compound; symmetry; theory; result
LiAsF6·3H2O; P63mc; r²SCAN+SOC; "valence spin splitting 0.00 meV; conduction spin splitting 0.00 meV"
BaPdAl; P213; DFT-r2SCAN; "electrons per atom (filled shells, Ba 5p) 6.0; band centre from the Fermi level (filled shells, Ba 5p) -13.89 eV; electrons per atom (filled shells, Pd 4d) 9.5; band centre from the Fermi level (filled shells, Pd 4d) -3.26 eV; electrons per atom (filled shells, Al 3p) 2.4; band centre from the Fermi level (filled shells, Al 3p) -1.84 eV"
C7H13CoN6; P21/m; r²SCAN+rVV10; "electrons per atom (filled shells, H 1s) 0.6; band centre from the valence band top (filled shells, H 1s) -5.24 eV"
Ta2Nb4Au3C3; C2/c; DFT-r2SCAN; resistivity times mean free path along worst axis 14.6 ×10⁻¹⁶ Ω m²
FeIn2S4; Fd-3m; DFT-r2SCAN; volume 21.5 Å³/atom
ordered CaIrGa0.5Al1.5; Cm; DFT-r2SCAN; volume 19.9 Å³/atom
Cu7Al; Fm-3m; DFT-r2SCAN; states at the Fermi level 0.25 per eV per atom
Hf4SiN2; Cmcm; DFT-r2SCAN; "absorption of a small sphere in water (400 to 700 nm) 17 μm²/μm³; absorption of a small sphere in water (700 to 1350 nm) 5.2 μm²/μm³"
La2CuAlSe5; Cmc21; DFT-r2SCAN; distance to the next valence band 0.18 eV
CaCoP; C2/m; DFT-r2SCAN; mean interband ε2 from 800 to 2500 nm 24
Sc2RhGa; Fm-3m; DFT-r2SCAN; "permittivity at 633 nm (ε1) 0.05; permittivity at 633 nm (ε2) 6.2"
BiRhSbO6; P-31c; DFT-r2SCAN; "quadrupole coupling size (O) 6.23 MHz; highest NQR line (O) 1.86 MHz"
LaFeRhSi2; I-4m2; DFT-r2SCAN; "field gradient Vzz (Rh) 0.65 ×10²¹ V/m²; field gradient's asymmetry (Rh) 0.49; field gradient Vzz (Si) 3.06 ×10²¹ V/m²; field gradient's asymmetry (Si) 0.40"
Ru2TaSi; I4/mmm; DFT-r2SCAN; mean Bader basin volume (Si) 12.6 Å³
Y2AuAl; Amm2; DFT-r2SCAN; states at the Fermi level 0.69 per eV per atom
C6H12PN3; R3m; r²SCAN+SOC; "valence spin splitting 0.00 meV; conduction spin splitting 0.00 meV"
NaHg3F8; Pm-3m; DFT-r2SCAN; formation energy -1.70 eV/atom
K2PbCu(NO2)6; Fmmm; DFT-r2SCAN; magnetisation 0.039 T
AgBiSnSe4; Imma; r²SCAN+rVV10; "mean Bader basin volume (Ag) 24.7 Å³; mean Bader basin volume (Bi) 23.5 Å³; mean Bader basin volume (Sn) 17.6 Å³; mean Bader basin volume (Se) 31.9 Å³"
Ta3WMo4; P4/mmm; DFT-r2SCAN; "field gradient Vzz (W) -4.47 ×10²¹ V/m²; field gradient's asymmetry (W) 0.00"
TiPt5Ga; P4/mmm; DFT-r2SCAN; "mean Bader basin volume (Ti) 8.7 Å³; mean Bader basin volume (Pt) 18.1 Å³; mean Bader basin volume (Ga) 10.4 Å³"
Ba5Au3; C2/m; DFT-r2SCAN; resistivity times mean free path along worst axis 47.8 ×10⁻¹⁶ Ω m²
vacancy-ordered double perovskite Cs2PdBr6; Fm-3m; r²SCAN+rVV10; "field gradient Vzz (Cs) 0.00 ×10²¹ V/m²; field gradient Vzz (Pd) 0.00 ×10²¹ V/m²; field gradient Vzz (Br) 56.2 ×10²¹ V/m²; field gradient's asymmetry (Br) 0.00; quadrupole coupling size (Br) 420 MHz; highest NQR line (Br) 210 MHz"
Co3PtAl4; P4/mmm; DFT-r2SCAN; "magnetisation 0.023 T; spin polarisation at Fermi level 4 %"